Calculated properties

| crystal | case | functional | mean Bader charge of Be [e] | mean Bader charge of Mg [e] | mean Bader charge of O [e] |
|---|---|---|---|---|---|
| h-BN-like BeO with 25% Mg substitution on the cation sublattice, layers constrained to be planar | stress-free, one quasi-random Be36Mg12O48 cell | r2SCAN+rVV10 | 1.76 | 1.74 | -1.76 |